Formula & Space group & Theory & E$_{form}$ [eV/atom] \\
\hline
HgNpSnBr6 & P312 & r2SCAN+rVV10 & -1.10 \\
PtLa$_{2}$Sr & R$\bar{3}$m & r2SCAN meta-GGA & -0.60 \\